Within r2SCAN+rVV10, Ta substituting for Al in rhombohedral LaAlO3 [R-3c] (1 in 8) (remark: doubtful: differences from other cells or methods may come from unequal k-meshes, smearings or other settings) is found to have a largest on-site spin moment of 0.669 Bohr magnetons.
The As_Si defect (site 1 of 4) in ordered Ge0.75Si0.25 [P3m1] (substituted fraction x = 1/12) was studied in r2SCANh, where its largest on-site spin moment equals 0.079 Bohr magnetons.
Within r2SCAN+D3(BJ), Cd11InHg4Zn8S24 [P3m1] (remark: doubtful: the moment doesn't fit the electron count, so bands are partly filled on this k-mesh) is found to have a largest on-site spin moment of 0.094 Bohr magnetons.
The Hg_Te^× defect (site 3 of 3) in Hg7STe6 [I-4m2] (calculated in a cell of 28 atoms) was studied in LDA, where its largest on-site spin moment equals 0.000 Bohr magnetons.